Calculated properties

beryllium telluride (space group P63mc, hexagonal) was studied in a thermal average over PBEsol's bands (fitted to HSE06's, with spin-orbit coupling), where its valence-band conductivity effective mass based on HSE06 bands equals 0.440 m₀. Within a thermal average over PBEsol's bands (fitted to HSE06's), sodium hydride (space group Fm-3m, cubic) (carriers: holes) is found to have a valence-band conductivity effective mass based on HSE06 bands of 1.425 m₀. Within a thermal average over PBEsol's bands (fitted to HSE06's, with spin-orbit coupling), NaBeN (space group P-6m2) (carriers: holes) is found to have a valence-band conductivity effective mass based on HSE06 bands of 1.152 m₀. NaBiSe2 (space group R-3m) (carriers: holes) was studied in a thermal average over PBEsol's bands (fitted to HSE06's, with spin-orbit coupling), where its valence-band conductivity effective mass based on HSE06 bands equals 1.032 m₀. Within a thermal average over PBEsol's bands (fitted to HSE06's), α-magnesium hydride (carriers: holes) is found to have a valence-band conductivity effective mass based on HSE06 bands of 1.291 m₀. Within a thermal average over PBEsol's bands (fitted to HSE06's), Li2NaH3 (space group Immm, orthorhombic) (carriers: holes) is found to have a valence-band conductivity effective mass based on HSE06 bands of 0.628 m₀. Within a thermal average over PBEsol's bands (fitted to HSE06's, with spin-orbit coupling), PtRb2ICl3 (space group Amm2, orthorhombic) is found to have a valence-band conductivity effective mass based on HSE06 bands of 2.787 m₀. BeICl (space group P42/nmc, tetragonal) (carriers: holes) was studied in a thermal average over PBEsol's bands (fitted to HSE06's, with spin-orbit coupling), where its valence-band conductivity effective mass based on HSE06 bands equals 1.029 m₀.